{"compound": "GeSi₅", "space_group": "No. 12", "system": "under biaxial strain of +1.2% in the (100) plane", "method": "Tersoff (force field)", "strain energy [meV per atom]": 3.221, "mean biaxial stress (tension positive) [GPa]": 2.064}
{"compound": "Mg₂AgPt", "space_group": "No. 225", "system": "at 8 GPa", "method": "DFT (LDA)", "remark": "doubtful", "mean Fermi velocity ⟨vF⟩ [10⁵ m/s]": 10.78}
{"compound": "Ta₃Nb₅N₈", "space_group": "No. 156", "method": "LAK", "calculated VBM–CBM gap [eV]": 0.00}
{"compound": "CoNiI₄", "space_group": "No. 12", "system": "+3% biaxial (100) strain at constant perpendicular cell length", "method": "vdW-DF-C09", "net spin moment [μB/atom]": 0.51}